First-principles data

r2SCAN gives MoTa10W in C2/m, no. 12 a shortest distance from Mo to its first shell of neighbours of 2.783 Å and a longest distance from Mo to its first shell of neighbours of 2.855 Å.
PBEsol predicts that CrLa2MoO8 in C2, no. 5 has a shortest distance from Mo to its first shell of neighbours of 1.790 Å and a longest distance from Mo to its first shell of neighbours of 1.813 Å.
r2SCAN gives As2Mo in C2/m, no. 12 a shortest distance from Mo to its first shell of neighbours of 2.578 Å and a longest distance from Mo to its first shell of neighbours of 3.326 Å.